Calculated properties

formula, symmetry, system, method, remark, D(E) averaged from about 0.4 eV below to about 0.4 eV above EF [states/eV per atom]
ordered Ba0.5Sr0.5PdZn, "P-3m1, no. 164", "Au_{Zn}, substitution level 1/8", optB88-vdW, doubtful, 0.399